Calculated properties

Task: estimate the PBEsol on r2SCAN geometries result for In_Zn at the (111) intrinsic stacking fault in zinc selenide (ZnSe) (No. 216) (charge state +1) (remark: not checked against measurements).
Answer: dopant segregation energy at the site closest to the fault plane, taken from the side of the polar fault with the lower dopant energy, negative values meaning segregation is favored -0.014 eV